Computed values

When Mg3PI3 (Pm, No. 6) is calculated with LDA, the formation energy is -1.1 eV per atom.